DFT results

transition-state theory on HSE06-D3(BJ)//r²SCAN+rVV10 run on low-cristobalite SiO2(101) with 4.9 single silanol groups per square nanometre, reaction O-H* + Ni(dmamp)2 → O-Ni(dmamp)* + Hdmamp (first ligand exchange; dmamp = 1-dimethylamino-2-methyl-2-propoxo), cell cross-section 1.63 nm² parallel to the surface (remark: r2SCAN+rVV10 missed its lab check on barriers; a higher saddle may lie on the way; a lower path may exist; a spin crossing wasn't calculated; the products lie above the transition state) finished: log10(k/s⁻¹) from the adsorbed state at 100 °C = 10.9, log10(k/s⁻¹) from the adsorbed state at 200 °C = 11.4, log10(k/s⁻¹) from the adsorbed state at 300 °C = 11.6, log10(k/s⁻¹) from the adsorbed state at 400 °C = 11.8